DFT results

Crystal, Space group, Case, measured, Method, Remark, Result
beryllium diphosphide (BeP2), "C2/c, #15", -, -, r²SCAN+D4+SOC, -, calculated width of the largest electronic gap close to EF 1.028 eV; calculated HOMO-LUMO energy gap ΔEHL 1.028 eV
CsTlTe (11-20) surface, "P3m1, #156", film thickness 7.5 Å, -, DFT-r2SCAN, -, valence band maximum below the vacuum level 3.38 eV
Ba2ScAuO6, "Fm-3m, #225", "F incorporated on the O sublattice, 1/24 substitution", -, DFT-PBEsol, doubtful, total magnetic moment per cell 0.333 μB; largest atomic spin magnetic moment 0.130 μB
lanthanum indium oxide (LaInO3), "P21/m, #11", "neutral O vacancy (site 1 of 3), 30-site supercell, all Δμ = 0 relative to the elemental phases", -, r²SCAN+D3(BJ)-ATM, doubtful: it includes the strain energy of another functional's geometry, defect formation energy 4.03 eV
CsK2Au3Sb2, "R-3m, #166", -, -, DD-r²SCANH, -, calculated width of the largest electronic gap close to EF 1.649 eV; calculated HOMO-LUMO energy gap ΔEHL 1.649 eV
BaMo6Te6, "P-6, #174", "neutral Te vacancy (site 1 of 2), 26-atom simulation cell", -, HISS, -, calculated width of the largest electronic gap close to EF 0.336 eV; calculated HOMO-LUMO energy gap ΔEHL 0.336 eV
Sr2Pt4Zn3Al, P-4m2, "neutral Zn-on-Pt antisite (site 1 of 3), 40-atom cell, from the pure elements", -, WC, doubtful: it includes the strain energy of another functional's geometry, defect formation energy 1.19 eV
B2 potassium fluoride (110) surface, -, film thickness 6.7 Å, KF (Fm-3m): ionisation energy 10.44 eV (photoelectric threshold), DFT (LDA), -, valence band maximum below the vacuum level 5.78 eV